crystal; symmetry; case; method; result
Ni3 Si2; Cmcm; (100) slab; RPBE; "DFT-RPBE adsorption energy E_ads of H -0.50 eV; OH adsorption energy (RPBE) -0.10 eV; RPBE adsorption energy of H relative to that of OH -0.41 eV"
Ga1 Ni3 Sb1; Pnma; (001) slab, slab: large; RPBE; "DFT-RPBE adsorption energy E_ads of H -0.50 eV; DFT-RPBE adsorption energy E_ads of Cl -0.82 eV; RPBE adsorption energy difference E_ads(H) − E_ads(Cl) 0.32 eV"